DFT results

[r²SCAN] Sc4Ni2PdIn in R-3m: real part ε_1 of the complex permittivity for 633 nm light = 2.4, ε″(633 nm) = 11
[r2SCAN+rVV10] RhGeTe₄ in Cmc2₁, orthorhombic: zz component of the Rh electric-field-gradient tensor in its principal axis system = 0.82 ×10²¹ V/m², η_Q(Rh) = 0.86, zz component of the Ge electric-field-gradient tensor in its principal axis system = -13.2 ×10²¹ V/m², η_Q(Ge) = 0.27, magnitude of the Ge quadrupole coupling constant = 62.6 MHz, highest-frequency Ge NQR line = 10.4 MHz